Computed values

Calculations on Ti substituting for Ru at the Σ7 (321)[-111] symmetric tilt grain boundary in CsCl-type RuAl (1.0 solute atoms per nm²) with r2SCAN yield a shortest Ti-Ru distance of 2.42 Å, a shortest Ti-Al distance of 2.67 Å, a Bader charge of the Ti solute of 1.27 e and an expansion normal to the boundary, relative to the clean one of 0.01 Å.